MACE-MPA-0 (machine-learned potential) run on SrGaN (space group P4/nmm, No. 129) finished: bulk modulus B = 53 GPa
PET-OMat-S (machine-learned potential) run on BeAl2SiN4 (space group I-42m, No. 121) finished: min. optical phonon freq. at Γ (imag. as negative) = 368.2 cm^-1
PET-MAD-S 1.6 (machine-learned potential) run on RaAuSeF (space group P4/nmm, No. 129), ε_biax = -0.5% in the (110) plane (remark: without LO-TO splitting) finished: highest Γ-point phonon frequency = 237 cm^-1
r2SCAN run on Sc3GaO (space group Pm-3m, No. 221) finished: a-axis lattice constant = 4.337 Å, ρ_calc = 4.492 g/cm³, mean nearest-neighbor separation = 2.348 Å, mean nearest-neighbour (NN) distance of scandium for a coordination number of 2 = 2.168 Å
r2SCAN run on ordered Hg0.2Zn0.8S0.8Se0.2 (space group R3m, No. 160) finished: formation enthalpy = -0.79 eV atom⁻¹
RS-DDH run on YSc2In2N5 (space group I4/mmm) finished: computed bandgap energy = 1.46 eV
MS-PBEl run on MgGdPtGe2 (space group I-4m2) finished: volume per atom = 18.8 A^3/atom
M06-2X run on HfHgS2 (space group P3m1, No. 156) finished: computed bandgap energy = 2.18 eV